Calculated properties

According to DFT (r2SCAN), the (110) WCo5Al4 surface [No. 123] (7.8 Å thin film) has a mean density of states in a window of roughly ±0.2 eV centred on E_F of 0.695 states/eV per atom.
According to hybrid DFT (HSE06), the (001) ScNbGe surface [No. 139] (7.4 Å thin film) has a mean density of states in a window of roughly ±0.2 eV centred on E_F of 0.329 states/eV per atom.
According to DFT-PBEsol, the (100) surface of Y2Pd2Ga [P4/mbm] (11.2 Å film) has a mean density of states in a window of roughly ±0.2 eV centred on E_F of 0.633 states/eV per atom.
According to r²SCAN+rVV10+SOC, the (110) Ta4Rh5In surface [No. 123] (6.1 Å thin film) has a mean density of states in a window of roughly ±0.2 eV centred on E_F of 0.752 states/eV per atom.
At the hybrid DFT (HSE06) level, the (110) ZrAuZn2 surface [No. 216] (9.1 Å thin film) shows a mean density of states in a window of roughly ±0.2 eV centred on E_F of 0.370 states/eV per atom.
At the vdW-DF level, Ti4SiC2Sb [No. 187] shows a mean density of states in a window of roughly ±0.2 eV centred on E_F of 0.535 states/eV per atom.
According to hybrid DFT (HSE06), the (100) ZrPd2Al5 surface [No. 139] (6.1 Å thin film) (remark: doubtful) has a mean density of states in a window of roughly ±0.2 eV centred on E_F of 0.376 states/eV per atom.
At the DFT-PBEsol level, Rb2NaNiF6 [Fm-3m] shows a mean density of states in a window of roughly ±0.2 eV centred on E_F of 0.478 states/eV per atom, a DOS spin polarization near E_F of 100 % and a maximum local spin moment of 0.795 μ_B.
According to hybrid DFT (HSE06), the (010) TaNbMoP3 surface [No. 38] (4.9 Å thin film) (remark: doubtful: the cells may differ in a second way, such as a distortion that only some of them made, so their differences needn't come from the stated change) has a mean density of states in a window of roughly ±0.2 eV centred on E_F of 0.436 states/eV per atom.
According to DFT (r2SCAN), the (010) Mg2CuNiGe2 surface [No. 72] (6.2 Å thin film) has a mean density of states in a window of roughly ±0.2 eV centred on E_F of 0.636 states/eV per atom.
At the DFT (LDA) level, YCr2O6 [P-31m] shows a mean density of states in a window of roughly ±0.2 eV centred on E_F of 0.369 states/eV per atom, a DOS spin polarization near E_F of 100 % and a maximum local spin moment of 1.687 μ_B.
At the MS-B86bl level, the (100) D0a NbPt3 surface (6.8 Å thin film) shows a mean density of states in a window of roughly ±0.2 eV centred on E_F of 0.485 states/eV per atom.
At the DFT (LDA) level, NiS2 [Pnnm] shows a mean density of states in a window of roughly ±0.2 eV centred on E_F of 0.743 states/eV per atom.
At the r²SCAN+SOC level, the (110) Ti3Zn2Ga surface [No. 123] (7.9 Å thin film) shows a mean density of states in a window of roughly ±0.2 eV centred on E_F of 1.145 states/eV per atom.
According to rev-vdW-DF2, LaPtAlSi2 [I4mm] has a mean density of states in a window of roughly ±0.2 eV centred on E_F of 0.358 states/eV per atom.
At the TASK level, the (0001) surface of ScIr2Ga4 [R-3m] (6.9 Å film) shows a mean density of states in a window of roughly ±0.2 eV centred on E_F of 0.518 states/eV per atom.
At the hybrid DFT (HSE06) level, the (10-10) TiNbGe surface [No. 189] (17.8 Å thin film) shows a mean density of states in a window of roughly ±0.2 eV centred on E_F of 0.356 states/eV per atom.
According to OFR2, the (100) Pd3AsSe surface [No. 12] (15.3 Å thin film) has a mean density of states in a window of roughly ±0.2 eV centred on E_F of 0.525 states/eV per atom.
At the DFT-PBEsol level, the (100) NbCo5 surface [No. 65] (3.6 Å thin film) shows a mean density of states in a window of roughly ±0.2 eV centred on E_F of 1.507 states/eV per atom, a DOS spin polarization near E_F of -41.08 % and a maximum local spin moment of 1.494 μ_B.
At the DFT (r2SCAN) level, Mg2Y3Au2AgIn [No. 38] shows a mean density of states in a window of roughly ±0.2 eV centred on E_F of 0.658 states/eV per atom.
According to r²SCAN-L, CaLa2As2 [No. 127] has a mean density of states in a window of roughly ±0.2 eV centred on E_F of 0.378 states/eV per atom.
At the DFT-PBEsol level, the (11-20) Ir2BiO6 surface [No. 162] (10.6 Å thin film) (remark: not the ground state) shows a mean density of states in a window of roughly ±0.2 eV centred on E_F of 0.767 states/eV per atom, a DOS spin polarization near E_F of -0.59 % and a maximum local spin moment of 0.170 μ_B.
According to HISS+SOC, a (10-10)-oriented film of Sc3RhCu2 (approximately 8 Å thick, {211} in cubic notation, with nickel replacing the outermost copper) has a mean density of states in a window of roughly ±0.2 eV centred on E_F of 0.596 states/eV per atom.
According to DFT (LDA), the (110) BaCu4P2 surface [No. 12] (7.6 Å thin film) (remark: doubtful: this method may have relaxed the cell to another structure than the given one) has a mean density of states in a window of roughly ±0.2 eV centred on E_F of 0.328 states/eV per atom.